Compound  System  Functional  Remark  Binding energy E_b of the rhodium 3d5/2 level with respect to the Fermi energy after calibration to one experimental line [eV]  Binding energy offset of the rhodium 3d5/2 photoemission peak from the substrate's own peak [eV]  ΔBE_initial(Rh 3d5/2) vs. substrate peak [eV]  Final-state relaxation term in BE(Rh 3d5/2) − BE(substrate Rh 3d5/2) [eV]
bare Rh(111) slab  surface Rh atom (bonded to 9 Rh, and to P of the adsorbate; level with the adsorbate-free surface's top heavy atom; one of 2 alike) beside reacted PCl3 (split into P (on Rh) and 3 × Cl (on Rh)), areal coverage of 1.01 per square nanometer  r2SCAN ΔSCF on r2SCAN+rVV10 geometries  its lab check passed, but had no case like this; other products may be lower  307.06  -0.16  -0.35  0.19